DFT results

Calculations on trigonal AsClSe (space group P3m1) (+3% (0001) biaxial strain) with EV93 yield a calculated VBM–CBM gap of 1.23 eV.
Calculations on monoclinic Ge$_{4}$S$_{2}$SeTe (space group Cm) (P = 1.5 GPa) with WC (remark: doubtful: the gap is so narrow that the bands may be crossed or inverted) yield a calculated lowest direct bandgap of 0.107 eV.
With DFT (LDA), we obtain for trigonal BiIn$_{4}$P$_{2}$Sb (space group P3m1) a lowest optical phonon frequency at Γ (imaginary shown as negative) of 23.10 1/cm.
Calculations on orthorhombic IrRuY (space group Imma) with DFT-HSE06 yield an atomic volume of 17.5 Å3/atom.
With DFT-HSE06, we obtain for CdHg6S7 (space group R3m) a calculated lowest direct bandgap of 0.540 eV and a hole effective mass m$_{h}$* harmonically averaged over directions of 0.157 m_e.
Calculations on hexagonal PbSc$_{2}$ (space group P6$_{3}$/mmc) with LDA (VWN) yield a calculated VBM–CBM gap of 0.00 eV.
With r2SCAN+D3(BJ)-ATM, we obtain for tetragonal AsLuO$_{8}$VY (space group I$\bar{4}$m2) an atomic volume of 12.9 Å3/atom.
With vdW-DF-cx, we obtain for trigonal ordered PbGe$_{0.5}$Sn$_{0.5}$ (space group P3m1) a D(E) averaged from about 0.2 eV below to about 0.2 eV above E$_{F}$ of 0.225 states/eV per atom.
Calculations on MoCo2 (space group Fd-3m) with DFT-PBEsol (remark: without LO-TO splitting) yield a highest optical phonon frequency at Γ of 416 1/cm.
With DFT-PBEsol, we obtain for tetragonal Cu$_{2}$In$_{2}$TiZn$_{2}$Zr (space group P$\bar{4}$m2) an electrical resistivity at 300 K of 34.9 micro-ohm cm.
Calculations on rhombohedral F$_{6}$GeIr (space group R$\bar{3}$) with DFT-r2SCAN yield an atomic volume of 12.8 Å3/atom.
Calculations on tetragonal AgPd$_{2}$Sn (space group P4/mmm) with DFT (LDA) yield a D(E) averaged from about 0.4 eV below to about 0.4 eV above E$_{F}$ of 0.450 states/eV per atom.
With HISS+SOC, we obtain for triclinic Al$_{2}$CaSeTe$_{3}$ (space group P1) an atomic volume of 32.7 Å3/atom.
With DFT-r2SCAN, we obtain for Cs2Pd2PtSe4 (space group Fmmm) (+0.75% biaxial strain in the (010) plane) (remark: without LO-TO splitting) a highest optical phonon frequency at Γ of 237 1/cm.
Calculations on tetragonal RbS$_{2}$Tl$_{3}$ (space group P$\bar{4}$m2) (P = 0.5 GPa) with DFT (LDA) yield a D(E) averaged from about 0.2 eV below to about 0.2 eV above E$_{F}$ of 0.061 states/eV per atom.
Calculations on monoclinic In$_{2}$STe$_{2}$ (space group Cc) with DFT-r2SCAN (remark: doubtful: two programs disagree under PBEsol) yield a mass per unit volume of 4.986 g/cm3.